Calculated properties

GaBNAs in P-6m2, -3% biaxial strain in the (0001) plane / HSE06+D3 / perpendicular strain ε_⊥ along the (0001) normal: 0.083 %
zirconium(IV) telluride (ZrTe₂) in R-3m, no. 166 / r²SCAN+D3(BJ) / average volume per atom: 31.2 Å^3/atom
CaInOSr₂ in P4/mmm, no. 123 / HSE06 / bulk modulus: 43 GPa
HfAl2Mn3 in P4/mmm / LDA (remark: doubtful: it relaxed to a cell whose proportions differ from the given one's by over 8%) / average volume per atom: 13.1 Å^3/atom
copper indium oxide (CuInO₂) in C2/m, no. 12 / r²SCAN / a: 5.736 Å / b lattice parameter: 3.311 Å / c-axis length: 6.101 Å / calculated density: 6.348 g/cm3 / mean NN distance: 1.923 Å / mean interatomic distance between indium and its 6 nearest neighbouring atoms: 2.187 Å
MoSi2-type Ti₂Zn in I4/mmm, no. 139 / r²SCAN / near-Fermi-level density of states (DOS, window half-width ≈ 0.4 eV): 0.779 states/eV per atom / highest zone-center phonon frequency of the computed cell: 287.9 1/cm
PPd₅Ti in P4/mmm, no. 123 / PET-OMat-S (machine-learned potential) (remark: without LO-TO splitting) / top zone-centre optical mode: 312 1/cm
LuRh3B2 in P6/mmm / PET-MAD-S 1.6 (machine-learned potential) / ΔH_f: -0.78 eV per atom
NbTi in Cmmm, no. 65 / GGA-PBEsol / near-Fermi-level density of states (DOS, window half-width ≈ 0.2 eV): 1.899 states/eV per atom / average Fermi velocity: 3.934 10⁵ m/s
ILaNa₂O₆ in R-3, no. 148, under biaxial strain of +1% in the (11-20) plane / r²SCAN (remark: without LO-TO splitting) / top zone-centre optical mode: 745 1/cm
Cd₅S₂SeTe₂ in C2/m, no. 12 / HSE06 / calculated bandgap: 0.00 eV
Hg4SeTe3 in P-4m2 / GGA-PBEsol / C44: 20.16 GPa / ν (Hill average): 0.358 / polycrystalline longitudinal sound velocity: 2.806 km/s / isotropic aggregate V_S: 1.320 km/s / Debye temperature from elastic wave velocities: 137.9 K
Br₃Mg₃P in Pm-3m, no. 221 / PET-OMAD-S (machine-learned potential) / Hill shear modulus: 35.76 GPa / E_VRH: 86.94 GPa / C11: 103.2 GPa / C12: 24.85 GPa / C44: 33.65 GPa / ν (Hill average): 0.216
BrCl₄IK₂Th in Cm, no. 8 / GGA-PBEsol / average volume per atom: 34.8 Å^3/atom
mercuric cyanamide (HgCN₂) in P2₁/c, no. 14, under biaxial strain of +3% in the (010) plane / CAM-B3LYP / calculated bandgap: 6.45 eV
pyrochlore Lu2Ti2O7 in Fd-3m / mBEEF / calculated lowest direct bandgap: 3.195 eV